| formula | space group | method | result |
|---|---|---|---|
| trigonal VW₄Mo | P-3m1 | DFT-r2SCAN | elastic stiffness constant C11 469 GPa; elastic stiffness constant C12 197 GPa; elastic stiffness constant C13 210 GPa; elastic stiffness constant C33 465 GPa; elastic stiffness constant C44 150 GPa; elastic stiffness constant C14 21.8 GPa |
| cubic Ti₂MnFe | Fm-3m | DFT-r2SCAN | Im ε_inter at ħω = 0.5 eV 41; Im ε_inter at ħω = 0.75 eV 28; Im ε_inter at ħω = 1 eV 17; Im ε_inter at ħω = 1.25 eV 14; Im ε_inter at ħω = 1.5 eV 16; Im ε_inter at ħω = 2 eV 15 |
| triclinic Li₅PtO₄ | P-1 | r2SCAN shifted to the HSE06 gap | n(0) 2.32; optical dielectric constant 5.40; long-wavelength birefringence 0.718; 589 nm birefringence 0.545; direct-transition absorption onset at α = 1 × 10⁴ cm⁻¹ 1.55 eV; calculated E_onset − E_g 0.04 eV |
| monoclinic Sr₁₂Zn₂Co₆O₂₅ | C2/m | r2SCAN+U | hole mass along the a-axis 0.76 m_0; hole effective mass along the b axis 0.76 m_0; effective mass of holes along c* 35 m_0 |
| monoclinic Rb₄AmO₄ | C2/m | DFT-r2SCAN | DOS at E_F with SOC 0.05 per eV per atom |
| rhombohedral Mn₃Cr(PO₄)₆ | R3 | r2SCAN+U | m_e* in the ab plane 5.3 m_0; effective electron mass in the c direction 4.8 m_0 |
| monoclinic AgAu₇In₂Sb₂ | C2/m | DFT-r2SCAN | per-atom electron population of the occupied Ag(4d) states 9.9; E_F-referenced center of mass of the occupied Ag 4d partial DOS -4.57 eV; per-atom electron population of the occupied Au(5d) states 9.7; E_F-referenced center of mass of the occupied Au 5d partial DOS -4.68 eV; per-atom electron population of the occupied In(5s) states 1.4; E_F-referenced center of mass of the occupied In 5s partial DOS -5.45 eV |
| monoclinic C₅H₆N₂OSe | P2₁/c | r2SCAN+rVV10 | electron effective mass m_e* along the b direction 3.0 m_0; electron effective mass in a direction tilted 14 degrees from the a axis 3.0 m_0; effective mass of electrons at an angle of 14° to the normal of the ab plane 6.0 m_0 |
| spinel Rb₂Hg(CN)₄ | - | r2SCAN+rVV10 | compression modulus 17 GPa |
| orthorhombic InGaS₃ | Cmc2₁ | r2SCAN+rVV10 | average QTAIM atomic volume of In 15.0 Å³; average QTAIM atomic volume of Ga 12.8 Å³; average QTAIM atomic volume of S 27.9 Å³ |
| tetragonal Ca₄ZnO₅ | I4 | DFT-r2SCAN | elastic stiffness constant C16 13.0 GPa |
| orthorhombic ordered ZnBr₁.₅Cl₀.₅ | Pmm2 | r2SCAN+rVV10 | chlorine electric field gradient (V_zz) 12.3 ×10²¹ V/m²; asymmetry parameter η of the Cl EFG tensor 0.98; abs(C_Q) for Cl 24.2 MHz; highest Cl NQR frequency 13.9 MHz |
| rhombohedral Mg₄PdCu₂ | R-3m | DFT-r2SCAN | elastic stiffness constant C11 111 GPa; elastic stiffness constant C12 57.0 GPa; elastic stiffness constant C13 40.8 GPa; elastic stiffness constant C33 101 GPa; elastic stiffness constant C44 34.0 GPa; elastic stiffness constant C14 -0.8 GPa |
| Sr2Ni4ZnSb3 | P-4m2 | DFT-r2SCAN | lightness (L*) 75; a* coordinate in CIELAB color space 1; CIELAB b* (+ yellow, − blue) 16; CIELAB chroma C* 16 |
| tetragonal Y₃Rh₅B₂ | P4/mbm | DFT-r2SCAN | Im ε_inter at ħω = 0.5 eV 50; Im ε_inter at ħω = 0.75 eV 44; Im ε_inter at ħω = 1 eV 31; Im ε_inter at ħω = 1.25 eV 25; Im ε_inter at ħω = 1.5 eV 22; Im ε_inter at ħω = 2 eV 16 |
| monoclinic Y₄PdBi | P2₁/m | DFT-r2SCAN | average QTAIM atomic volume of Y 21.9 Å³; average QTAIM atomic volume of Pd 38.5 Å³; average QTAIM atomic volume of Bi 45.5 Å³ |
| rhombohedral FeTi₃Te₆ | R-3 | DFT-r2SCAN | bulk resistivity times mean free path along the axis where the product is largest 111 ×10⁻¹⁶ Ω m²; degree of spin polarization of the current -64 % |
| trigonal SrPtPuO₆ | P-31c | DFT-HSE06 | calculated band gap 2.04 eV |
| tetragonal HfAu₂ | I4/mmm | DFT-r2SCAN | lightness (L*) 74; a* coordinate in CIELAB color space -3; CIELAB b* (+ yellow, − blue) -5; CIELAB chroma C* 6 |
| orthorhombic Mg₅Au₆Zn | Immm | DFT-r2SCAN | Au-5d N(E_F) per eV per Au atom 0.044; Zn-3d N(E_F) per eV per Zn atom 0.005 |
| RbAgC2 | P4/mmm | DFT-r2SCAN | energy above the convex hull 359 meV/atom; crystal binding energy relative to isolated atoms 4.39 eV atom⁻¹; ρ 3.37 g/cm3 |
| tetragonal La₅SbTe₄ | I4/mmm | r2SCAN+rVV10 | per-atom electron population of the occupied La(5d) states 2.2; per-atom electron population of the occupied La(4f) states 0.2; E_F-referenced center of mass of the occupied La 4f partial DOS -1.95 eV; per-atom electron population of the occupied Sb(5s) states 1.5; E_F-referenced center of mass of the occupied Sb 5s partial DOS -9.30 eV; per-atom electron population of the occupied Sb(5p) states 3.7 |
| orthorhombic YAu₂Ga₄ | Pnma | DFT-r2SCAN | Fermi-level density of states 0.25 per eV per atom |
| RbNa2AlH6 | R3 | DFT-r2SCAN | heat of formation -0.24 eV atom⁻¹ |